r2SCAN+rVV10 run on UHf2S6 (C2/m) finished: minimum interatomic separation between neighbouring layers = 3.60 angstrom
r2SCAN+rVV10 run on NiTeSe4 (C2/m) finished: minimum interatomic separation between neighbouring layers = 3.44 angstrom
r2SCAN+U+rVV10 run on molybdenum fluoride MoF4 (P1) finished: minimum interatomic separation between neighbouring layers = 2.73 angstrom
r2SCAN+rVV10 run on tantalum palladium sulfide Ta4Pd3S16 (C2/m) finished: minimum interatomic separation between neighbouring layers = 3.36 angstrom